Computed values

r2SCAN+rVV10 gives 5-atom Ir cluster on α-SiO<sub>2</sub>(101) (cristobalite) with a surface F density of 4.9 nm⁻² (remark: this method missed its lab check; reactions weren't searched for, so a lower one may exist) an energy of the surface-bond-breaking configuration relative to the lowest-energy intact configuration of 0.03 eV.
DFT (PBEsol) gives Ti_3/GaN(10-10) (clean surface) (lowest form found, unreacted with the surface) (remark: the same calculation in r2SCAN+rVV10 missed its lab check; rests on an intact structure that is metastable against reacting with the surface) an E<sub>b</sub>/n relative to isolated adatoms (positive = attractive) of 0.15 eV, an E<sub>f</sub>/atom, referenced to the bulk metal of 0.70 eV and an energy released per atom on forming the adsorbed cluster from free gas-phase atoms (positive if exothermic) of 5.12 eV.
transition-state theory on HSE06-D3(BJ)//r2SCAN+rVV10 predicts that the reaction O-H* + HfCp2Cl2 → O-Hf(C5H5)Cl2* + CpH (HfCp2Cl2 = dichlorobis(cyclopentadienyl)hafnium) at a full inhibitor layer of acetic acid (bound by AcOH + OH* → C2H3O2* + H2O; 6.7 per nm²), less one molecule per cell, on a-HfO<sub>2</sub> slab with 6.7 surface OH per nm² (1.19 nm² cell, gas at 10 Pa) (remark: not checked against measurements; a surface atom is drawn up, over an unknown barrier; from a constrained structure, not a true saddle; one patch of a glass that a learned potential made; the true top may be higher; with estimated vibrations) has a base-10 logarithm of the per-site net rate in s⁻¹ at 150 °C, assuming no competing reactions of -12.9, a base-10 logarithm of the per-site net rate in s⁻¹ at 250 °C, assuming no competing reactions of -10.8 and a base-10 logarithm of the per-site net rate in s⁻¹ at 350 °C, assuming no competing reactions of -9.4.
DFT-LDA predicts that a WSe<sub>2</sub>–MoSe<sub>2</sub>–WSe<sub>2</sub> trilayer slab with atomic planes in the sequence AbA BcB CaC from bottom to top (sites lettered from the bottom, anions in capitals, strained to a common lattice) (remark: not checked against measurements; the LDA lacks long-range dispersion) has an interlayer E<sub>bind</sub> (per interface) of 12.80 meV Å⁻².